Q: What does r2SCAN+rVV10 give for defect chalcopyrite ZnGa2S4?
A: The net moment is 0.00 μB per atom.

Q: What does r²SCAN give for Pd4Hg (I4/m) (remark: the magnetic order is undecided)?
A: The net moment is 0.08 μB per atom.